First-principles data

Task: estimate the DFT-LDA result for a neutral sulfur vacancy (VS) in Cu₂HgSiS₂Se₂ (C2, No. 5) (32 atoms per supercell, pure elements as reference) (remark: doubtful: it includes the strain energy of another functional's geometry).
Answer: energy of formation 2.43 eV

Q: What does HSE give for a neutral oxygen vacancy (VO) (site 1 of 3) in SnAl₂O₄ (Ama2, No. 40) (42 atoms per supercell, pure elements as reference)?
A: The energy of formation is 5.85 eV.